First-principles data

With r²SCAN+rVV10, we obtain for the (0 1 0) surface plane of monoclinic Ru2Ag3LiO6 (No. 12) (8.9 Å thick film) a work function of 4.9 eV.